Computed values

compound, theory, remark, harmonic heat capacity (500 K) [J/(g K)], harmonic heat capacity (600 K) [J/(g K)]
amorphous Si51La30Zr19 oxynitride with 35% N, r²SCAN+rVV10, a learned potential made the glass, 0.556, 0.582